compound, space group, theory, mean distance from the Y site to its 6 nearest neighbours [Å]
Mg3Y2LuN3O3, No. 12, r2SCAN meta-GGA, 2.325
Y4SSe5, No. 12, r2SCAN meta-GGA, 2.853
YAlTa2O8, No. 3, GGA-PBEsol, 2.215
Y2Ge2Te7, No. 12, GGA-PBEsol, 3.064